methylated amorphous SiO2 (a model of SiOCH), with 2.8 Si-CH3 and 1.4 OH per nm², carrying the product of O-H* + WF6 → O-WF5* + HF, H2 adsorbed, 1.45 nm² cell, gas at 10 Pa | transition-state theory on rev-vdW-DF2//r2SCAN+rVV10 (remark: not checked against measurements; one patch of a glass that a learned potential made; the slab may have a lower form) | log10 θ_eq of the intact molecule at 250 °C, neglecting reactions: -7.1
hydroxylated m-ZrO₂(1̄11) slab carrying 4.5 bridging OH per nm², tricarbonyl(trimethylenemethane)ruthenium adsorbed on a full inhibitor layer of bis(dimethylamino)dimethylsilane (bound by SiMe2(NMe2)2 + H* → SiC4H12N* + C2H7N; 2.3 per nm²), 1.33 nm² supercell, gas pressure 10 Pa | transition-state theory on rev-vdW-DF2//r2SCAN+rVV10 (remark: not checked against measurements; the reference layer relaxed to a lower form; with estimated vibrations) | log10 θ_eq of the intact molecule at 250 °C, neglecting reactions: -11.4
amorphous TiO2 with 4.1 OH per nm², tetrakis(dimethylamido)hafnium adsorbed on a full inhibitor layer of ethanol (bound by EtOH + OH* → C2H5O* + H2O; 4.1 per nm²), 1.46 nm² cell, gas at 10 Pa | transition-state theory on rev-vdW-DF2//r2SCAN+rVV10 (remark: not checked against measurements; one patch of a glass that a learned potential made; with estimated vibrations) | log10 θ_eq of the intact molecule at 250 °C, neglecting reactions: -6.7
amorphous Al₂O₃ with 7.2 OH/nm², MoCl5 adsorbed on a full inhibitor layer of butyl(dimethylamino)dimethylsilane (bound by SiMe2(nBu)(NMe2) + H* → SiC6H15* + C2H7N; 2.7 per nm²), less one molecule per cell,, 1.11 nm² supercell, gas pressure 10 Pa | transition-state theory on r2SCAN+rVV10 (remark: not checked against measurements; one patch of a glass that a learned potential made; the reference layer relaxed to a lower form; the slab has a lower form; with estimated vibrations) | log10 θ_eq of the intact molecule at 400 °C, neglecting reactions: -5.3
clean Mo(110) surface, tricarbonyl(cycloheptatriene)molybdenum adsorbed on a full inhibitor layer of ethanol (bound by EtOH → C2H5O* + ½ H2; 5.9 per nm²), 1.54 nm² supercell, gas pressure 10 Pa | transition-state theory on r2SCAN+rVV10 (remark: not checked against measurements; it binds more strongly between the inhibitors; with estimated vibrations) | log10 θ_eq of the intact molecule at 250 °C, neglecting reactions: -9.4
a-WO₃ with 4.1 OH/nm² (W native oxide model), HfCl4 adsorbed, 1.46 nm² supercell, gas pressure 10 Pa | transition-state theory on r2SCAN+rVV10 (remark: not checked against measurements; one patch of a glass that a learned potential made) | log10 θ_eq of the intact molecule at 250 °C, neglecting reactions: -1.7
bare C54 TiSi₂(001) surface, butylphosphonic acid adsorbed, 1.57 nm² supercell, gas pressure 10 Pa | transition-state theory on optB88-vdW//r2SCAN+rVV10 (remark: not checked against measurements; the slab has a lower form) | log10 θ_eq of the intact molecule at 250 °C, neglecting reactions: 0.0
TiN(111):NH (one NH in each N site of the next layer to grow), butanethiol adsorbed, 0.93 nm² supercell, gas pressure 10 Pa | transition-state theory on r2SCAN+rVV10 (remark: not checked against measurements) | log10 θ_eq of the intact molecule at 250 °C, neglecting reactions: -8.0
clean Ru(0001) surface, methoxo(methyl)bis(methylcyclopentadienyl)hafnium adsorbed on a full inhibitor layer of butanal (bound by butanal → C4H7O* + ½ H2; 3.8 per nm²), less one molecule per cell,, 1.57 nm² supercell, gas pressure 10 Pa | transition-state theory on optB88-vdW//r2SCAN+rVV10 (remark: not checked against measurements; with estimated vibrations) | log10 θ_eq of the intact molecule at 250 °C, neglecting reactions: -3.5
β-Si3N4(0001) with 6.0 OH and 6.0 NH per nm², bis(tert-butylimido)bis(dimethylamido)molybdenum adsorbed, 1.50 nm² cell, gas at 10 Pa | transition-state theory on r2SCAN+rVV10 (remark: not checked against measurements; the slab has a lower form) | log10 θ_eq of the intact molecule at 250 °C, neglecting reactions: -6.3
clean W(110) surface, (cyclopentadienyl)tris(dimethylamido)hafnium adsorbed on a full inhibitor layer of trimethoxy(propyl)silane (bound by Si(nPr)(OMe)3 → SiC5H13O2* + CH2O* + ½ H2; 2.0 per nm²), 1.48 nm² supercell, gas pressure 10 Pa | transition-state theory on rev-vdW-DF2//r2SCAN+rVV10 (remark: not checked against measurements; with estimated vibrations) | log10 θ_eq of the intact molecule at 250 °C, neglecting reactions: -8.3
amorphous HfO₂ with 6.7 OH/nm², methoxo(methyl)bis(methylcyclopentadienyl)hafnium adsorbed on a full inhibitor layer of trimethoxy(propyl)silane (bound by Si(nPr)(OMe)3 + H* → SiC5H13O2* + CH4O; 2.5 per nm²), less one molecule per cell,, 1.19 nm² supercell, gas pressure 10 Pa | transition-state theory on HSE06-D3(BJ)//r2SCAN+rVV10 (remark: not checked against measurements; one patch of a glass that a learned potential made; with estimated vibrations) | log10 θ_eq of the intact molecule at 250 °C, neglecting reactions: -4.1
bare Cu(111), (cyclopentadienyl)tris(dimethylamido)hafnium adsorbed on a full inhibitor layer of 1,2,4-triazole (bound by triazole → C2H2N3* + ½ H2; 5.4 per nm²), less one molecule per cell,, 1.48 nm² cell, gas at 10 Pa | transition-state theory on optB88-vdW//r2SCAN+rVV10 (remark: not checked against measurements; the inhibitors move aside, over an unknown barrier; with estimated vibrations) | log10 θ_eq of the intact molecule at 250 °C, neglecting reactions: -0.9
4H-SiC(0001) surface with each outermost Si atom capped by a single H, MoO2Cl2 adsorbed, 0.98 nm² supercell, gas pressure 10 Pa | transition-state theory on ωB97M-V//r2SCAN+rVV10 (remark: not checked against measurements; on the hexagonally stacked one of this polytype's two terraces) | log10 θ_eq of the intact molecule at 250 °C, neglecting reactions: -9.7
Si(100)-(2×1), with one H on each dimer atom, HfCl4 adsorbed, 1.18 nm² cell, gas at 10 Pa | transition-state theory on r2SCAN+rVV10 (remark: not checked against measurements) | log10 θ_eq of the intact molecule at 250 °C, neglecting reactions: -8.8
clean Pt(111) surface, HfI4 adsorbed, 1.07 nm² supercell, gas pressure 10 Pa | transition-state theory on r2SCAN+rVV10 (remark: its electronic state is in doubt) | log10 θ_eq of the intact molecule at 250 °C, neglecting reactions: 0.0
Si0.5Ge0.5(100)-(2×1), with one H on each dimer atom, PCl3 adsorbed, 1.22 nm² cell, gas at 10 Pa | transition-state theory on rev-vdW-DF2//r2SCAN+rVV10 (remark: not checked against measurements; one random arrangement of the alloy) | log10 θ_eq of the intact molecule at 250 °C, neglecting reactions: -9.5